PBEsol on HSE06 geometries run on monoclinic ZrO2 [P2_1/c], C-F pair (C_O–F_O), charge 0, spin 1/2, on the O site with 4 Zr at a mean 2.21 Å and the O site with 3 Zr at a mean 2.09 Å, about C1 symmetry, nucleus: Zr with 5 O at 2.09 to 2.17 Å, 1 F at 2.22 Å and 1 C at 2.24 Å, 2.24 Å from the atom with the most spin (remark: this charge is never the stable one) finished: quadrupolar coupling constant of ⁹¹Zr = -38.2 MHz, local spin population from Voronoi analysis = 0.053 electrons